Computed values

We ran r2SCAN on the Hf_Sc defect in NiRu3Sc2 (R-3m, rhombohedral) (1/8 substitution) and found that its unit-cell edge length a is 5.091 Å, its unit-cell edge length c is 12.40 Å, its ⟨dNN⟩ (dopant site, 16-fold coordination) is 3.007 Å and its volume change per atom is -0.012 %.